{"formula": "F-43m AlSb(110) on a P-4m2 CdZnTe2(100) [zincblende (110)] substrate, lattice match 2", "xc": "r2SCAN+rVV10", "work of separation [J/m²]": 1.13, "shortest distance across [Å]": 2.62, "interface dipole [eV]": 0.06}
{"formula": "Fd-3m ZrMo2(100) on a Cmcm InPO4(011) substrate", "xc": "r2SCAN+rVV10", "remark": "this method failed a lab check: work of separation", "work of separation [J/m²]": 2.87}
{"formula": "P6/mmm ThNi2(0001) on a Pca21 HfO2(100) substrate", "xc": "r2SCAN+rVV10", "remark": "this method failed a lab check: work of separation", "work of separation [J/m²]": 1.69}
{"formula": "P63/mmc Er(10-11) on a P21/c Ba2Bi2O5(011) substrate", "xc": "r2SCAN+rVV10", "remark": "this method failed a lab check: work of separation", "work of separation [J/m²]": 3.20}
{"formula": "Cmc21 Sr2Nb2O7(010) on a Fm-3m K2PdCl6(110) substrate", "xc": "r2SCAN+rVV10", "work of separation [J/m²]": 0.22, "shortest distance across [Å]": 2.77, "interface dipole [eV]": 0.61}
{"formula": "P63/mmc Ti3SiC2(0001) on a P63mc CdS(10-10) substrate", "xc": "r2SCAN+rVV10", "remark": "this method failed a lab check: work of separation", "work of separation [J/m²]": 2.61}
{"formula": "Fm-3m Co2MnSn(110) on an I-42d AgAlSe2(101) substrate", "xc": "r2SCAN+rVV10", "remark": "this method failed a lab check: work of separation", "work of separation [J/m²]": 1.30}
{"formula": "F-43m InSb(110) on P42/nmc ZrO2(100)", "xc": "r2SCAN+rVV10", "work of separation [J/m²]": 0.57, "shortest distance across [Å]": 2.05, "interface dipole [eV]": 1.38}